Calculated properties

## CsHgF (P4/nmm)
GGA-PBEsol results
B_0: 19 GPa

## TiPdGeSi (Pmn2₁)
r²SCAN results
cell volume per atom: 16.0 Å³/atom

## K₂Mg₂SbBi (P4mm)
GGA-PBEsol results
remark: doubtful
mean high-frequency relative permittivity: 8.862
directionally averaged lattice thermal conductivity κ_L at 300 K: 2.398 W/m-K
phonon thermal conductivity κ_ph in the plane normal to c at 300 K: 3.141 W/m-K
c-axis lattice thermal conductivity at 300 K: 0.912 W/m-K
average lattice thermal conductivity of the isotopically pure crystal at 300 K: 2.437 W/m-K
long-wavelength refractive index n_∞ averaged over polarisation directions: 2.977

## zircon-type LaVO₄, at 4.5 GPa
GGA-PBEsol results
lowest zone-center optical phonon frequency (negative if imaginary): 31.95 1/cm
mean high-frequency relative permittivity: 4.337
long-wavelength refractive index n_∞ averaged over polarisation directions: 2.083
n_e − n_o: 0.218

## MgZn2SeTe2 (P3m1), +3.6% uniaxial strain along [0001]
r²SCAN results
cell volume per atom: 28.6 Å³/atom

## La₅AgS₈ (F4̄3m)
DFT-LDA results
computed band-gap energy: 1.76 eV

## MgPb₂SnSe₄ (C2/m), at 3 GPa
r²SCAN results
cell volume per atom: 25.4 Å³/atom

## Sr₂CuO₃ (Immm), -1.2% biaxial strain in the (001) plane
r²SCAN results
largest O–ligand distance in the first coordination shell: 1.953 Å
strain perpendicular to the (001) plane: 0.781 %

## Na₂Ag₂Br₃I (P4/mmm)
DFT-LDA results
remark: doubtful: the gap is so narrow that the bands may be inverted
hole conductivity effective mass (directional harmonic mean): 0.386 m₀

## Ba₂SrCaSb₂ (P4̄m2)
r2SCAN+SOC results
enthalpy of formation: -0.99 eV per atom

## Pb₅Sn₃Se₈ (R3̄m), on the lattice of Cd5Sn3Se8
GGA-PBEsol results
lowest zone-center optical phonon frequency (negative if imaginary): 27.85 1/cm

## Sc₂CoIn (P4/mmm)
GGA-PBEsol results
magnetic moment per atom: 0.16 μB/atom